DFT results

At the r2SCAN level, a (10-11)-oriented Sc<sub>3</sub>Mo<sub>8</sub>N<sub>16</sub> surface (R-3m) shows a specific surface energy of 2.35 J/m².